[DFT (r2SCAN)] Fe3Si5Y2 [Ibam, #72]: mean atoms-in-molecules (AIM) basin volume for Y = 14.0 Å^3, mean atoms-in-molecules (AIM) basin volume for Fe = 13.7 Å^3, mean atoms-in-molecules (AIM) basin volume for Si = 16.2 Å^3
[r²SCAN+rVV10] C22H24Cl2Cu2F2N4O12 [P-1, #2]: mean atoms-in-molecules (AIM) basin volume for N = 12.0 Å^3, mean atoms-in-molecules (AIM) basin volume for H = 5.5 Å^3, mean atoms-in-molecules (AIM) basin volume for Cu = 10.4 Å^3, mean atoms-in-molecules (AIM) basin volume for C = 9.0 Å^3, mean atoms-in-molecules (AIM) basin volume for O = 15.5 Å^3, mean atoms-in-molecules (AIM) basin volume for Cl = 5.5 Å^3